[DFT-PBEsol] Ag4SnBi in P4/mmm: lowest optical phonon at the zone centre (negative if imaginary) = 45.53 cm⁻¹